Computed values

rev-vdW-DF2//r2SCAN+rVV10 predicts that the etch step (*N)3Si(NH2) + HF(g) + H2O(g) → (*N)3SiF + H2O(g) + NH3(g) (HF replacing NH2, with H2O as the proton's relay) on amorphous Si3N4 with 4.3 NH2 and 4.3 NH per nm² (at the Si that starts bonded to N at 1.73, N at 1.73, N at 1.79 and N at 1.79 Å, whose 1.73 Å bond breaks, 1.16 nm² cell) (remark: not checked against measurements; its edge-sharing tetrahedra may be unusually reactive; one patch of a glass that a learned potential made; one site of one small amorphous model; the surface is metastable, as it has a lower form) has a reaction energy (from the separated reactants to the separated products) of -1.00 eV, a reaction energy (from the separated reactants to the adsorbed products, before desorption) of -1.95 eV and a desorption energy of both gaseous products of 0.95 eV.
rev-vdW-DF2 gives splitting of chemisorbed H2O into adsorbed OH and a hydrogen adatom on Si-terminated CoSi2(111) (remark: not checked against measurements) a reaction energy (each species adsorbed separately) of -0.71 eV.
optB88-vdW//rev-vdW-DF2 gives the reaction CH2CH* → CH2C* + H* on Ru(0001) (remark: not checked against measurements) a reaction energy (each species adsorbed separately) of -0.50 eV.
optB88-vdW//rev-vdW-DF2 predicts that the elementary step CHCHO* + * → HCO* + CH* on Mo(111) (remark: not checked against measurements) has a reaction energy (each species adsorbed separately) of 0.50 eV.
RPBE//r2SCAN+rVV10 gives the reaction OH* + CF3COOH → O2CCF3* + H2O (surface group's replacement) on hydroxylated HfO2 (monoclinic) (-111), 2.3 terminal + 2.3 bridging OH/nm^2 (periodic surface cell, 1.31 nm²) (remark: not checked against measurements) a reaction energy (from the separated reactants to the separated products) of -0.48 eV, a reaction energy (from the separated reactants to the separated products, at the best site found) of -0.68 eV, a reaction energy (from the separated reactants to the adsorbed products, before desorption) of -0.89 eV and a desorption energy of the gaseous product of 0.41 eV.
RPBE//rev-vdW-DF2 gives the Al(CH3)2* + TiCl4* ⟶ Al(CH3)2Cl* + TiCl3* step at the Al-terminated γ-TiAl (110) slab (remark: this method puts whole depositions too far uphill; may include the slab's own magnetism) a reaction energy (each species adsorbed separately) of -0.02 eV.
optB88-vdW//r2SCAN+rVV10 gives the reaction [C6H6N]* + HfCl4 → Cl* + [C6H6N]HfCl3 at a full inhibitor layer of aniline (bound by aniline → C6H6N* + ½ H2; 4.5 per nm²) on pristine TiN(100) (simulation cell cross-section 1.78 nm²) (remark: not checked against measurements; in the adsorbed product the ligand only bridges to the surface; other bonds change too) a reaction energy (from the separated reactants to the adsorbed products) of 0.48 eV.
r2SCAN+rVV10 gives the reaction H* + H* → H2(g) (recombinative desorption) at the two atoms of one dimer (Si-H and Si-H) on otherwise unpassivated Ge(001)-(2×1) with Si in the topmost layer (periodic surface cell, 2.56 nm²) (remark: not checked against measurements) a reaction energy (to the separated products) of 2.12 eV, a reaction energy (to the adsorbed products, before desorption) of 2.07 eV and a desorption energy of the gaseous product of 0.05 eV.
RPBE//rev-vdW-DF2 gives the reaction Co(Cp)* → Co(cyclo[CCHCHCHCH])* + H* on Co/Si-terminated CoSi(100) (remark: this method puts whole depositions too far uphill) a reaction energy (each species adsorbed separately) of 0.76 eV.
r2SCAN on r2SCAN+rVV10 geometries gives the reaction Ca-O + H2O → Ca-OH + H-O of one molecule with one Ca-O bond in a-CaMgSi2O6 (lowest among the bonds of this kind examined) (remark: the same calculation in r2SCAN+rVV10 missed its lab check on reaction energies; a learned potential made the glass; the search is unsure in glasses with a metal) a reaction energy (from the free gas and the empty glass, negative if favourable) of -0.99 eV.
optB88-vdW//rev-vdW-DF2 predicts that the elementary step CH3CHCH* → CH3CCH* + H* on the Si-terminated (011) surface of IrSi (axes b < a < c) (remark: not checked against measurements) has a reaction energy (each species adsorbed separately) of 0.19 eV.
rev-vdW-DF2 predicts that the reaction N2H4* → NH2NH* + H* on Ir(111) (remark: not checked against measurements) has a reaction energy (each species adsorbed separately) of -0.33 eV.
rev-vdW-DF2//r2SCAN+rVV10 gives the reaction Si-H* + SiCl4 → Si-SiCl3* + HCl on H-terminated Si(110) (one H per top-layer Si atom) (simulation cell cross-section 1.25 nm²) (remark: not checked against measurements) a reaction energy (from the separated reactants to the adsorbed products) of 0.43 eV, a reaction energy (from the separated reactants to the separated products) of 0.64 eV and a desorption energy of the gaseous product of 0.21 eV.
r2SCAN+rVV10//rev-vdW-DF2 predicts that Ta(NH2)Cl* → Ta(HCl)(NH)* on the N-terminated ε-TaN(10-11) surface (remark: this method puts whole depositions too far uphill) has a reaction energy (each species adsorbed separately) of 2.59 eV.
optB88-vdW//rev-vdW-DF2 gives SiH3CH2CHCH2 dissociation into CH2CHCH2 and SiH3 on the Si-terminated (011) surface of PtSi (lattice axes b < a < c) (remark: not checked against measurements) a reaction energy (each species adsorbed separately) of -0.43 eV.
r2SCAN+rVV10//rev-vdW-DF2 predicts that the surface reaction SiCl3F(a) → SiCl2F(a) + Cl(a) on the Si termination of hexagonal MoSi2(10-11) (remark: not checked against measurements) has a reaction energy (each species adsorbed separately) of -0.91 eV.